Q: What does PBEsol ΔSCF on r2SCAN+rVV10 geometries give for a Si atom (bonded to 3 C and N; Si-C 1.85 to 1.89 Å, Si-N 1.89 Å) of intact adsorbed SiMe3(NHSiMe3) on beta-Si3N4 (0001) (clean surface) (adsorption density 0.67 nm⁻²) (remark: its lab check passed, but had no case like this; the surface is metastable, as it has a lower form; at best metastable, as a reacted form is lower)?
A: The core-level Si 2p3/2 binding energy (from the vacuum level of the adsorbate-free surface, calibrated to one measured line) is 107.23 eV and the core-level Si 2p3/2 binding-energy shift (relative to the substrate's own line) is 0.51 eV.

Q: What does HSE06 ΔSCF on r2SCAN+rVV10 geometries give for a surface Si atom (bonded to 3 Si, and to Cl of the adsorbate; 1.2 Å below the adsorbate-free surface's top heavy atom) beside reacted ZrCl4 (split into Cl3Zr (on Si) and Cl (on Si)) on bare Si(111), with adatoms and rest atoms (2×2) (coverage 0.65 per nm²) (remark: its lab check passed, but had no case like this; the real surface's full reconstruction is left out; other products may be lower)?
A: The core-level Si 2p3/2 binding energy (from the vacuum level of the adsorbate-free surface, calibrated to one measured line) is 105.05 eV and the core-level Si 2p3/2 binding-energy shift (relative to the substrate's own line) is 0.95 eV.

Q: What does r2SCAN ΔSCF on r2SCAN+rVV10 geometries give for a surface Si atom (bonded to Si and 4 Ti, and to Ti of the adsorbate; level with the adsorbate-free surface's top heavy atom; one of 2 alike) beside intact adsorbed TiI4 on bare C54-TiSi2(001) (coverage 0.64 per nm²) (remark: its lab check passed, but had no case like this; the thin slab distorts; the surface is metastable, as it has a lower form; partly dissociated, with a bond stretched by over 18%)?
A: The core-level Si 2p3/2 binding energy (from the Fermi level, calibrated to one measured line) is 99.06 eV, the core-level Si 2p3/2 binding-energy shift (relative to the substrate's own line) is 0.08 eV, the initial-state part of the Si 2p3/2 shift (relative to the substrate's own line) is 0.10 eV and the final-state (screening) part of the Si 2p3/2 shift (relative to the substrate's own line) is -0.02 eV.

Task: estimate the HSE06 ΔSCF on r2SCAN+rVV10 geometries result for a Si atom (bonded to 2 C and Cl, and to O of the surface) of intact adsorbed SiMe2Cl2 on hydroxylated monoclinic HfO2(-111) surface (2.3 terminal OH/nm², 2.3 bridging OH/nm²) (adsorption density 0.76 nm⁻²) (remark: its lab check passed, but had no case like this; partly dissociated, with a bond stretched by over 18%; at best metastable, as a reacted form is lower).
Answer: core-level Si 2p3/2 binding energy (from the vacuum level of the adsorbate-free surface, calibrated to one measured line) 107.29 eV